## Ca3AsCl3 (Pm-3m), S substituting for Cl, 1 in 12
DFT (LDA) results
calculated widest DOS gap near the Fermi level EF: 1.724 eV
calculated E_LUMO − E_HOMO: 0.000 eV

## In2Al3P2As3 (11-20) (No. 160), 4.0 Å thick
PET-OMAD-S (machine-learned potential) results
surface formation energy: 0.61 J m⁻²

## CSi2N4 (010) (No. 11), 6.9 Å thick
DFT-PBE results
calculated smallest direct gap: 0.917 eV

## zirconium monophosphide (No. 225), neutral missing Zr atom, P-rich case, periodic cell with 32 atoms
BLYP results
remark: doubtful: it includes the strain energy of another functional's geometry
E_f: -0.50 eV

## L10 MnGa (110) (No. 123), 7.7 Å thick
DFT-PBE results
remark: doubtful
spin polarization near EF: -2.81 %

## TaWN2 (11-20) (No. 156), 4.5 Å thick
DFT-PBEsol results
remark: doubtful: the cells may differ in a second way, such as a distortion that only some of them made, so their differences needn't come from the stated change
mean nearest-neighbour (NN) spacing: 1.989 Å
minimum distance between any two atoms: 1.932 Å

## LaMg2Al3 (P6/mmm), Zn substituting for Mg, 1 in 12
DFT-PBEsol results
substitution energy: -0.29 eV

## HfZrSi2 (P21/c)
revPBE results
remark: doubtful: it includes the strain energy of another functional's geometry
formation enthalpy: -0.85 eV atom⁻¹

## Pt2Mo-type VNi2 (Immm), (001) surface, 11.3 Å film
DFT-PBE results
mean density of states in a window of roughly ±0.2 eV centred on EF: 1.199 states/eV per atom

## SnPt2SSe5 (No. 8), sheet, 1 ML
PBE+D3(BJ) results
remark: doubtful
E_vac − E_CBM: 4.49 eV

## Zr2Ni2In (100) (No. 127), 3.6 Å thick
DFT-PBEsol results
vacuum work function: 3.68 eV

## rhombohedral chromium(III) chloride (No. 148), sheet, 1 ML
DFT (LDA) results
E_vac − E_CBM: 5.10 eV